1. gaseous ScCp2Br⁺, doublet, cation of: bromobis(cyclopentadienyl)scandium: ωB97X-D3(BJ) shortest Sc-C distance (center to ligand) 2.387 Å, longest Sc-C distance (center to ligand) 2.530 Å, Sc-Br distance 2.438 Å, smallest Br-Sc-Cp angle 103 degrees, largest Br-Sc-Cp angle 124 degrees, Cp-Sc-Cp angle 132 degrees